Computed values

## HgZnSSe (P3m1), under biaxial strain of -1.5% in the (10-10) plane
HSE06 hybrid DFT results
electron effective mass m*: 0.11 m₀

## SnK<sub>2</sub>MgS<sub>4</sub> (P-42m), same cell size and shape as MgAg<sub>2</sub>SnS<sub>4</sub>
DFT (PBEsol) results
direction-averaged hole mass m<sub>h</sub> (harmonic mean): 1.829 m₀